DFT results

At the ωB97M-V//r2SCAN+rVV10 level, a neutral Bi atom on As's site in clean GaAs(111)B-(2×2) surface (1.66 nm² surface cell) (remark: r2SCAN+rVV10 missed its lab check) shows an E_seg(5→adatom) (negative = favourable) of -1.12 eV, a segregation energy from the fifth atomic layer to a top-layer site that bears an adatom (negative if favourable) of -0.26 eV, an E_seg from atomic layer 5 to a 3-fold surface-layer site (negative if favourable) of -0.63 eV and a third-atomic-layer segregation energy referenced to the fifth atomic layer (negative if exothermic) of -0.05 eV.